Within r2SCAN, the (112) surface of Ag2CuSbS4 in I-42m is found to have a surface energy of 0.33 J/m².
The (1 1 0) face of copper aluminum oxide (CuAl<sub>2</sub>O<sub>4</sub>) in I4<sub>1</sub>/amd was studied in r2SCAN+U, where its surface energy equals 1.44 J/m².
Within r2SCAN, the (110) surface of In3AlAs4 in P-43m is found to have a surface energy of 0.63 J/m².
LiGdAg3Ir3(SO4)8(110) in P-1, no. 2 was studied in r2SCAN (remark: may be polar), where its surface energy equals 0.66 J/m².
a Zr<sub>3</sub>Ta<sub>2</sub>Si<sub>3</sub>C(11-20) slab in P6<sub>3</sub>/mcm was studied in r2SCAN, where its surface energy equals 2.35 J/m².
Within r2SCAN, the (1 1 6) face of Mg-In-Ga compound Mg<sub>3</sub>In<sub>4</sub>Ga in I4/mmm is found to have a surface energy of 0.53 J/m².
The (0 0 1) face of Hf-Ti-Os-Pd compound Hf<sub>2</sub>TiOs<sub>2</sub>Pd<sub>2</sub> in I4/mmm was studied in r2SCAN, where its surface energy equals 1.73 J/m².
Within PBEsol, the (111) surface of MgPt3In5Te in Fmm2 is found to have a surface energy of 0.82 J/m².